Computed values

At the r2SCANh level, a neutral I-on-Br antisite (site 2 of 3) in Zr2IBr5 in Amm2 (32-atom cell) shows a computed width of the largest electronic gap close to EF of 1.110 eV.
According to r2SCAN+SOC, tetragonal Pt₄PdCu₄ (100) in I4/mmm (8.0-Å-thick slab) has a WF of 4.89 eV.
According to BLYP, Cu substituting for Co in La3CoSn in Pm-3m (1 in 8) has an average DOS within approximately ±0.4 eV of the Fermi level of 0.757 states/eV per atom.
At the DFT-HSE06 level, SiGe7N16 in R-3 shows a mixing enthalpy with respect to Pa-3 SiN₂ and Pa-3 GeN₂ of 8.100 meV atom⁻¹.
According to rVV10, InGaSe2 in Pmm2 has a Voigt–Reuss–Hill shear modulus of 14.21 GPa, an isotropic Young's modulus in the Voigt–Reuss–Hill (VRH) scheme of 36.60 GPa and a Poisson's ratio (Voigt–Reuss–Hill average) of 0.288.
At the DFT-PBEsol level, a neutral oxygen vacancy (site 2 of 6) in monoclinic Sc₃ZrO₆ in P2₁/m (cell size N_atoms = 40) shows an average DOS within approximately ±0.4 eV of the Fermi level of 0.131 states/eV per atom.
At the DFT-r2SCAN level, trigonal MgYNi₂Ga₂ (10-10) in P-3m1 (10.8-Å-thick slab) shows a mean distance to the closest neighbouring atom of 2.514 Å, a vertical distance between the film's topmost and bottommost nuclei of 9.645 Å and a shortest nearest-neighbor distance of 2.294 Å.
At the PBEsol+D3 level, the (11-20) surface of InAlSb2 in R3m (9.0 Å film) shows an electron affinity χ of 3.80 eV.
According to DFT-r2SCAN, monoclinic MgPb₄Se₅ (100) in C2/m (6.1-Å-thick slab) has an electron affinity χ of 3.38 eV.
According to HISS, a nanosheet of triclinic VNICl₃ in P-1 (number of layers: 2) (remark: doubtful) has a harmonic mean of the directional hole effective masses of 1.630 m_0.
According to DFT-HSE06, rhombohedral Hf₂ZrVN₄ (11-20) in R3m (4.7-Å-thick slab) has an average DOS within approximately ±0.2 eV of the Fermi level of 0.213 states/eV per atom.
According to SCAN+rVV10, a (010)-oriented slab of RuCuO₄ (t_film ≈ 9 Å, surface ∥ parent {100}_tet, Se replacing the outermost O) has a computed VBM–CBM gap of 0.00 eV.
According to DFT-PBEsol, monoclinic La₂Fe₂Al₂C (010) in C2/m (4.2-Å-thick slab) has a γ_surf of 1.50 J/m^2.
At the DFT-r2SCAN level, a neutral Al interstitial in Y2ScNiCu2Al3 in Amm2 (36-atom cell) shows a max. displacement of host atoms of 2.501 Å.
According to TASK, tetragonal YCuSb₂ (100) in P4/nmm (8.5-Å-thick slab) has a WF of 3.86 eV.
At the DFT-r2SCAN level, N substituting for O in Sc3ZnO in Pm-3m (1 in 7) shows a lattice parameter a of 4.352 Å, an avg. dopant–NN distance (6 neighbors) of 2.161 Å and a relative change in volume per atom of 0.405 %.
According to DFT-r2SCAN, trigonal HgPo in P3₁21 has a harmonic mean of the directional hole effective masses of 0.565 m_0, a Voigt–Reuss–Hill shear modulus of 8.90 GPa, an isotropic Young's modulus in the Voigt–Reuss–Hill (VRH) scheme of 22.62 GPa, an elastic modulus C11 of 26.65 GPa and an elastic modulus C12 of 6.14 GPa.
At the DFT-r2SCAN level, Sn substituting for Pb (next to 2 S, 1 Se and 3 Te) in Pb5SSe2Te2 in Cm (1 in 15) shows a relative change in volume per atom of -0.259 %.
At the DFT-PBEsol level, Bi substituting for Si in cubic CaSiO3 perovskite in Pm-3m (1 in 8) (remark: doubtful) shows a net μ_spin per cell of 0.481 μ_B and a largest on-site spin moment of 0.103 μ_B.
According to DFT-r2SCAN, a neutral Hf vacancy in HfZr3Sb2P2 in P3m1 (32-atom cell, from the pure elements) has a defect formation energy of 3.30 eV.
According to DFT-PBEsol, a (100) film of Hf2IrSi2 (about 8 Å thick (on the ordered crystal's own axes)) has an average DOS within approximately ±0.2 eV of the Fermi level of 0.715 states/eV per atom.
According to PET-OMAD-S (machine-learned potential), monoclinic Mg₆Hg₄SeSTe₈ in Pm has an ω_max(Γ) of the simulation cell of 270.7 cm-1 and a mixing enthalpy with respect to R3m Mg₃Hg₂STe₄ and R3m Mg₃Hg₂SeTe₄ of -1.022 meV atom⁻¹.
According to DFT-PBEsol, monoclinic Pd₅Se₂ in C2/c has a compression modulus of 151 GPa.
According to DFT-PBEsol, selenium-site arsenic (site 4 of 5) in monoclinic Ge₇SSe₅Te in Cm (sublattice concentration 1/15) has a lattice parameter a of 6.797 Å, a b of 3.904 Å, a lattice parameter c of 23.22 Å, an avg. dopant–NN distance (6 neighbors) of 2.706 Å and a relative change in volume per atom of -0.643 %.